Calculated properties

compound & case & theory & remark & log10 of the relative uptake rate on W(110) versus SiO$_{2}$ at 150 °C & log10 of the relative uptake rate on W(110) versus SiO$_{2}$ at 250 °C \\
\hline
pristine W(110) compared to a-SiO$_{2}$ with a surface OH density of 4.1 per nm² & initial uptake of AlCl3 after the inhibitor (dimethylamino)trimethylsilane (100 Pa; a full layer wherever it stays), 10 Pa precursor partial pressure & transition-state theory on optB88-vdW//r2SCAN+rVV10 (no better than guessing on published processes) & r2SCAN+rVV10 missed its lab check on sticking probabilities; first steps on ideal surfaces, not a film's selectivity; one patch of a glass that a learned potential made; the reference surface relaxed to a lower form; the slab has a lower form; this approach missed its lab check on selectivity; uptake on SiO2 may be too high; uptake on W(110) is rough & 8.3 & 7.7 \\